DFT results

Compound, Space group, System, Method, Remark, Result
Ti(NH3)Br3* → Ti(NH3)Br2* + Br* on N/Ti-terminated TiN(100), -, -, optB88-vdW//rev-vdW-DF2, the same calculation in rev-vdW-DF2 missed its lab check, activation barrier from the adsorbed reactant 0.77 eV
interstitial molecular O2 in amorphous InGaZnO4 quenched at 3 K/ps, -, "EF at the CBM, relative to O2 gas", DD-PBE0, "a learned potential made the glass; not checked against measurements, and a related check on crystals missed; without dispersion", standard deviation over sites beside voids of the formation energy (charge 0) 0.21 eV; standard deviation over sites beside voids of the formation energy (charge -1) 0.21 eV; standard deviation over sites beside voids of the formation energy (charge -2) 0.31 eV
Σ75 (3 -4 0)/(2 -11 10) asymmetric GB (52.2°) of CsCl-type RhAl with Rh occupying Al sites, -, "most stable configuration found, antisite areal density 1.5 nm⁻²", r2SCAN + Landauer transport, this method missed its lab check on pure metals' clean boundaries, specific resistance 4.50 fΩ m²; mean electron reflection probability (incident from the (3 -4 0) grain) 65.3 %; mean electron reflection probability (incident from the (2 -11 10) grain) 65.2 %; Landauer conductance per area 0.1451 ×10¹⁵ S/m²
gas-phase conversion of TiI4 to Ti(SiH3)I3 via silylation by Si2H6 with release of SiH3I, -, -, PBE0-D3(BJ)//ωB97X-D3(BJ), not checked against measurements, "activation enthalpy at 298 K (from separated reactants, singlet path) 132.3 kJ/mol"
the reaction SiH2I2* → SiHI2* + H* on Si-terminated CoSi2(111) precovered with 4.0 (Cp) per nm², -, 1.49 nm² cell, RPBE//rev-vdW-DF2, "not checked against measurements; the layer rearranges into a higher form than its reference, and a lower one may exist", reaction energy (each species adsorbed separately) 1.42 eV
hcp Re (22-41)[1-100] symmetric tilt boundary, -, -, PBEsol + SOC + Landauer transport, the same calculation in r2SCAN missed its lab check; a lower structure may exist, specific resistance 1.09 fΩ m²; mean electron reflection probability 51.1 %; Landauer conductance per area 0.4680 ×10¹⁵ S/m²
pyridine adsorbed on amorphous SiO2 with 4.1 Si-CH3 per nm², -, "intact molecule, surface coverage 0.69 nm^-2", RPBE-D3//r2SCAN+rVV10, "not checked against measurements; one small patch, and a learned potential made the glass", adsorption energy (negative if bound) -0.56 eV
OH-terminated amorphous Al2O3 (7.2 OH nm⁻²), -, "reaction Ru(tmm)(CO)3 → Ru(tmm)(CO)2* + CO (Ru(tmm)(CO)3 = tricarbonyl(trimethylenemethane)ruthenium) at a full inhibitor layer of acetylacetone (enol) (bound by Hacac + OH* → C5H7O2* + H2O; 3.6 per nm²), simulation cell cross-section 1.11 nm²", r2SCAN+rVV10, "a surface atom is drawn up, over an unknown barrier; an unconfirmed saddle; one patch of a glass that a learned potential made; the slab has a lower form", reacting Ru-O distance at the transition state 2.62 Å; reacting Ru-C distance at the transition state 2.87 Å
two-layer PtSe2 with antiparallel alignment and atomic planes ordered AbC AcB from bottom to top, -, "site letters run upward, anions uppercase, doped between two symmetric gate electrodes, Fermi statistics at 300 K, nuclei fixed, step = V_above − V_below with each vacuum potential extrapolated to mid-height between the outermost atoms", rev-vdW-DF2, the same calculation in r2SCAN+rVV10 missed its lab check, electrostatic potential step with 3×10¹³ electrons per cm² 74.1 mV
the aqueous cleavage of the Si-O bond of Si(OH)F2-OSiH3 (a cluster model of SiO2) by HF2⁻, -, "no further explicit waters, etchant at 1 mol/L, associative path", B3LYP-D4/C-PCM, "this method missed its lab check; with so few waters the separated reactants lie too high, so the etchant seems too reactive", Gibbs energy rise at 25 °C (between the two points that set ωB97M-V's barrier) 48.2 kJ/mol
reaction Mo(N(CH3)2)(NH)* → Mo(N(CH3)2)N* + H* on Mo/N-terminated β-Mo2N(001), -, -, r2SCAN+rVV10//rev-vdW-DF2, the same calculation in rev-vdW-DF2 missed its lab check, activation barrier from the adsorbed reactant 1.29 eV
bare Mo(110), -, "reaction MoO2Cl2 → MoO2Cl* + Cl* at a full inhibitor layer of butanal (bound by butanal → C4H7O* + ½ H2; 5.9 per nm²), less one molecule per cell,, 1.54 nm² cell", rev-vdW-DF2//r2SCAN+rVV10, not checked against measurements; the top may be a constrained point on the way into the layer, transition-state energy (relative to the separated reactants) -0.45 eV
gaseous Ni(OMe)⁺, -, "triplet, cation of: methoxonickel", ωB97M-V//ωB97X-D3(BJ), "the singlet is spin-contaminated, so the true gap is probably about twice this", electronic energy of the singlet relative to the triplet 0.35 eV
β-Ga2O3 (C2/m) with Tl on 8.33% of the Ga sites (3.2×10²¹ cm⁻³), -, "periodic array of neutral dopants, site beside 6 O, at the undoped r2SCAN lattice, site symmetry m, no spin-orbit coupling", HSE06 on r2SCAN geometries, not checked against measurements, "dopant scattering potential for electrons (rms matrix element times cell volume, between states 0.87 Å⁻¹ apart and 1.74 eV from the band edge) 120 eV Å³"
aqueous [MoF2(OH)2(H2O)2]⁻, -, "octahedral, quartet", ωB97M-V/SMD//B3LYP-D4 with 12 explicit outer waters, -, total intrinsic atomic orbital charge on the outer waters -0.30 e
gas-phase conversion of AlH(CH3)2 to Al(SiH3)(CH3)2 via silylation by Si2H6 with release of SiH4, -, -, r2SCAN-D4//ωB97X-D3(BJ), not checked against measurements, reaction enthalpy at 298 K -2.5 kJ/mol
the reaction CHCC* → CH* + C2* on Mo/Si-terminated tetragonal MoSi2(110), -, -, harmonic transition-state theory on rev-vdW-DF2, this method missed its lab check on barriers; the saddle has no imaginary mode on a rigid slab; a much lower path may exist, "log10 of the forward rate constant in s⁻¹ (200 °C) -0.6; log10 of the forward rate constant in s⁻¹ (300 °C) 1.6; log10 of the forward rate constant in s⁻¹ (400 °C) 3.2; log10 of the backward rate constant in s⁻¹ (300 °C, per site at unit coverages) -6.2"
Al/Ni-terminated NiAl(110) with one Ni atom 0.2 Å below the surface replaced by Ge, -, off-site relaxation of Ge, RPBE on rescaled rev-vdW-DF2 geometries, the same calculation in rev-vdW-DF2 missed its lab check on pure metals, "substitution energy (Ge taken from solid Ge, Ni returned to ferromagnetic solid Ni) 0.55 eV; segregation energy (from the like site 4.2 Å deep, negative if this site is favored) -1.85 eV"
gaseous Ni(SiH3)Cp, -, -, ωB97M-V//ωB97X-D3(BJ), "the singlet is spin-contaminated, so the true gap may be twice this", energy of the singlet relative to the triplet 35.0 kJ/mol
Hf0.5Zr0.5O2:Sn (6.25 cat%) in the monoclinic P21/c phase, -, "epitaxially strained to the (001) plane of the polar phase at -2% biaxial strain, in its own lowest-energy orientation, single Hf15Zr15Sn2O64 SQS", HSE06 on r2SCAN+rVV10 geometries, not checked against measurements, computed band gap (counting any defect levels) 5.38 eV
the gas-phase reaction Ir(EtCp)(cod) → IrH(cod) + cyclo[C(CHCH3)CHCHCHCH], -, "cod: 1,5-cyclooctadiene", r2SCAN+rVV10//PBE0-D3(BJ), the same calculation in ωB97M-V missed its lab check on main-group barriers; the saddle lies below the separated products, activation enthalpy at 298 K (one step) 296.9 kJ/mol
cobalt metal (Co), P6_3/mmc, "H atoms randomly occupying interstitial sites, 3.1 per 100 host sites, ferromagnetic initial configuration, static lattice, directionally averaged", r2SCAN + Kubo-Greenwood on PBEsol geometries, "not checked against measurements; the extrapolation to zero broadening is over 20% unsure; may be somewhat high, as the method gives the perfect crystal a resistivity too; functionals differ widely on it; this functional tends to overestimate metals' moments", residual resistivity of one spin channel alone (spin parallel to the starting moments) 11 μΩ cm; residual resistivity of one spin channel alone (spin antiparallel to the starting moments) 10 μΩ cm
bare Cu(111) versus amorphous SiO2 with 4.1 OH per nm², -, "initial uptake of tetrakis(tert-butoxo)hafnium after the inhibitor butylphosphonic acid (100 Pa; a full layer wherever it stays), precursor at 10 Pa", transition-state theory on rev-vdW-DF2//r2SCAN+rVV10 (no better than guessing on published processes), "this method missed its lab check on sticking probabilities; first steps on ideal surfaces, not a film's selectivity; one patch of a glass that a learned potential made; the slab has a lower form; this approach missed its lab check on selectivity; uptake on Cu(111) is rough; uptake on SiO2 is rough", log10 of the uptake rate on Cu(111) over that on SiO2 (150 °C) -29.1; log10 of the uptake rate on Cu(111) over that on SiO2 (250 °C) -23.0; log10 of the uptake rate on Cu(111) over that on SiO2 (350 °C) -18.9
gas-phase dissociative ionization e⁻ + Nb(OMe)2 → Nb(OMe) + OCH3⁺ (rearranged) + 2 e⁻, -, -, B2GP-PLYP-D3(BJ)//ωB97X-D3(BJ), not checked against measurements, thermochemical threshold energy at 0 K 12.55 eV
the reaction Co(CH2CHCH2)* + H* → Co* + CH3CHCH2* on Co/Si-terminated CoSi(100), -, -, RPBE//rev-vdW-DF2, this method puts whole depositions too far uphill, reaction energy (each species adsorbed separately) 0.28 eV
wurtzite GaN alloyed with Y at 4.17% of the cation sites, -, "0 GPa, Ga46Y2N48 quasirandom supercell, single configuration, one polar domain", r2SCAN+rVV10, this method missed its lab check, "piezoelectric constant d33 3.5 pm/V; piezoelectric constant d31 -1.8 pm/V; piezoelectric constant d15 -3.7 pm/V; piezoelectric constant d33,f of a clamped film (along c) 2.50 pm/V"
the reaction H2* → 2 H* on Ir(111) precovered with 2.5 (EtCp) per nm², -, 1.61 nm² cell, rev-vdW-DF2, not checked against measurements; it may split as it lands, reaction energy (each species adsorbed separately) -0.78 eV
clean (0001) surface of ruthenium, -, "W atom (in C5O5W; bonded to 5 C, and to 3 Ru of the surface) of reacted W(CO)6 (split into C5O5W (on Ru) and CO (on Ru)), surface concentration Γ = 0.99 nm⁻²", RPBE ΔSCF on r2SCAN+rVV10 geometries, "its lab check passed, but had no case like this; its calibration, in a metal, may not carry over; other products may be lower; less sure for a transition metal in a compound", "core-level W 4f7/2 binding energy (from the Fermi level, calibrated to one measured line) 31.09 eV"
a free-standing (001) film of 12 cation layers cut from polar orthorhombic (Pca21) HfO2, -, "polar axis c, with 1 × (OH⁻ added on the positive face and H⁺ added on the negative face) per 26 Å² cell", one-shot HSE06 on r2SCAN+rVV10 orbitals and geometries, not checked against measurements; sensitive to the arrangement of H; the k-mesh can miss a band edge, ionisation energy (polarization's positive face) 7.79 eV; ionisation energy (polarization's negative face) 7.14 eV; electron affinity (polarization's positive face) 2.69 eV; electron affinity (polarization's negative face) 2.05 eV; computed band gap (counting any surface states) 5.09 eV
a-HfO2 on a-SiO2, -, O atom (bonded to 3 Hf at 2.00 to 2.65 Å; 3.8 Å from the defect's centre; 4.2 Å into the amorphous HfO2 from the interface) at a regular Hf atom (as a self-trapping site) (charge -2; 2.0 Å into the amorphous HfO2 from the interface) in a stack, PBEsol ΔSCF on HSE06 geometries, atoms' shifts narrowly missed their lab check; one small model of the interface; includes a wider rearrangement of the stack, core-level O 1s binding-energy shift (relative to the mean line inside the amorphous HfO2 without the defect) -1.12 eV; initial-state part of the O 1s shift (relative to the mean line inside the amorphous HfO2 without the defect) -0.92 eV; final-state (screening) part of the O 1s shift (relative to the mean line inside the amorphous HfO2 without the defect) -0.20 eV
elemental silicon (Si), -, "Hf_Si defect, neutral, Hf relaxed off-center, defect concentration 1 × 10²⁰ cm⁻³, 300 K, RTA", PBEsol (partly with r2SCAN force constants) + T-matrix and Boltzmann transport, "the same calculation in r2SCAN missed its lab check; from a small supercell, whose images affect the defect strongly", phonon frequency (below which 50% of the heat is carried) 1.0 THz; phonon mean free path (below which 50% of the heat is carried) 980 nm
SiO2 on polar 4H-SiC surfaces, -, C atom (bonded to 1 C at 1.66 Å and 3 Si at 1.92 to 1.93 Å; bonded to the added C; 5.8 Å into the 4H-SiC from the interface at the C face (000-1) of 4H-SiC) at C on Si's site (charge 0; 6.4 Å into the 4H-SiC from the interface at the C face (000-1) of 4H-SiC) in a stack, DFT-HSE06, one small model of the interface, intrinsic-atomic-orbital (IAO) charge of C (ground state) -0.77 e